Computed values

We ran r²SCAN on the (331) surface of ScAuSi in F-43m (remark: may be polar) and found that its γ_surf is 1.55 J m-2. When CaLaCoRuO6 in P21 is calculated with r2SCAN+U, the modulus of rigidity (G) is 65 GPa and the tensile modulus is 172 GPa. We ran r²SCAN on Hf3O4 in P-1 and found that its net magnetic moment μ is 0.00 Bohr magnetons per atom. When ZnWO3 in Fddd is calculated with HSE06, the V/N is 11.7 Å³ per atom. When triclinic Cu3 O6 V1 in P-1, #2 is calculated with HSE06, the formation energy is -1.20 eV/atom. When orthorhombic Ag2 O6 Sb1 Ta1 in Fmmm, #69 is calculated with r2SCAN+rVV10, the formation energy is -1.57 eV/atom. When the (111) surface of Sc6Ni8Pt8Si7 in Fm-3m is calculated with r²SCAN, the γ_surf is 1.75 J m-2. When rhombohedral H6 Rh1 Tl3 in R-3m, #166 (treated as non-magnetic) is calculated with r²SCAN, the V/N is 14.4 Å³ per atom.